Simulation summary

- HfSe2 (C2/m): GLLB-SC hole effective mass (harmonic mean over directions) 0.311 mₑ